We ran GGA-PBE on GeTi₂O₆ (space group C222) (remark: doubtful) and found that its me* is 1.58 m_e.
We ran GGA-PBEsol on CoRu₅NbTa (space group Immm) (-3% uniaxial deformation along [100]) and found that its computed energy band gap is 0.0 eV.
We ran HSE on a sheet of HfS2 (+0.75% biaxial strain in its plane) and found that its computed energy band gap is 2.1 eV.
When NiCoHfSi₂ (space group I4̄m2) is calculated with GGA-PBE, the density of electronic states g(E) within roughly 0.2 eV on either side of the Fermi level is 0.612 states/eV per atom, the DOS spin polarization near EF is 6.36 % and the largest local magnetic moment (spin contribution) is 0.449 Bohr magnetons.
We ran PW91 on PdNi3 (space group Cmmm) and found that its density of electronic states g(E) within roughly 0.2 eV on either side of the Fermi level is 1.653 states/eV per atom, its DOS spin polarization near EF is -79.74 % and its largest local magnetic moment (spin contribution) is 0.770 Bohr magnetons.
When V2MnCo (space group P4/mmm) is calculated with GGA-PBEsol, the density of electronic states g(E) within roughly 0.2 eV on either side of the Fermi level is 0.876 states/eV per atom, the average Fermi velocity is 2.551 10⁵ m/s, the DOS spin polarization near EF is 38.24 % and the largest local magnetic moment (spin contribution) is 1.145 Bohr magnetons.
We ran PET-OMAD-S (machine-learned potential) on AgLiS₂ (space group Pnnm) and found that its atomic volume is 18 Å³ per atom.
We ran LDA on GaAl₂P₂As (space group P3m1) (+3% (101̄0) biaxial strain, out-of-plane dimension fixed) and found that its hole effective mass mh* harmonically averaged over directions is 0.166 m_e.